{"formula": "the aqueous conversion of [CeF(OH)(H2O)5]⁺ (distorted capped trigonal prismatic, doublet) to [CeF(OH)(H2O)3]⁺ (trigonal bipyramidal, doublet)", "case": "balanced by liquid water", "xc": "r2SCAN-D4/SMD//B3LYP-D4 with no outer waters", "remark": "not checked against measurements; Ce's f orbital was held fixed, which can move it by several kJ/mol", "ΔG° at 25 °C [kJ/mol]": -3.2}
{"formula": "aqueous conversion of [Zr(NH3)(OH)2(H2O)5]²⁺ (dodecahedral, singlet) to [Zr(NH3)(OH)2(H2O)4]²⁺ (pentagonal bipyramidal, singlet)", "case": "balanced with H2O(l)", "xc": "r2SCAN-D4/SMD//B3LYP-D4 with no outer waters", "remark": "not checked against measurements", "ΔG° at 25 °C [kJ/mol]": -5.6}
{"formula": "aqueous conversion of [Co(HO2)(O2)(H2O)4] (octahedral, quintet, ligand bound by 2 O, protonated at O) to [Co(HO2)(O2)(H2O)3] (octahedral, singlet, ligand bound by 3 O, protonated at O)", "case": "balanced by liquid water; ligand, in any protonation state: peroxide", "xc": "ωB97M-V/SMD//B3LYP-D4 with no outer waters", "remark": "not checked against measurements; a ligand is largely a radical, so the oxidation state is only formal", "ΔG° at 25 °C [kJ/mol]": 60.3}
{"formula": "the aqueous conversion of [VO2Cl2]⁻ (tetrahedral, singlet) to [VO2Cl2(H2O)]⁻ (trigonal bipyramidal, singlet)", "case": "balanced by liquid water", "xc": "PBE0-D3(BJ)/SMD//B3LYP-D4 with no outer waters", "remark": "not checked against measurements", "ΔG° at 25 °C [kJ/mol]": 31.0}